{"compound": "orthorhombic K₂As₃", "space_group": "Fmmm, No. 69", "system": "substitutional barium on the potassium site (Ba_K) (8-fold site), 1 in every 12 substituted", "method": "r²SCAN+D3(BJ)", "calculated largest energy gap near the Fermi level [eV]": 0.421, "calculated occupied-unoccupied gap [eV]": 0.000}